Calculated properties

ωB97M-V//r²SCAN+rVV10 with a CCSD(T) cluster correction run on H-terminated Si(100)-(2×1) with one H per dimer atom, reaction Si-H* + SiH3(NiPr2) → Si-SiH3* + HNiPr2 (ligand exchange on a hydrogen-ended surface), 1.18 nm² cell (remark: not checked against measurements) finished: activation barrier relative to the adsorbed state = 1.10 eV, ETS − E(separated reactants) = 0.58 eV, reverse activation energy from the adsorbed products = 0.92 eV, energetic span of the reaction path, desorption included (largest rise from any state to a later one) = 1.10 eV
RPBE//r²SCAN+rVV10 run on α-quartz SiO2(0001) surface with 9.7 geminal OH groups per nm², etch step (*O)SiF3 + Cl2(g) → *OCl + SiClF3(g) (Cl2 breaking the last Si-O back bond; once the site has reacted with 1 HF), 1.44 nm² cell (remark: r2SCAN+rVV10 missed its lab check on barriers; a lower path may exist) finished: activation barrier relative to the adsorbed reactants = 3.28 eV, energy of the transition state with respect to the infinitely separated reactants = 3.39 eV, reverse activation energy relative to the adsorbed products = 2.25 eV, overall reaction barrier, taken as the greatest climb from any state to a later one on the energy profile including desorption = 3.39 eV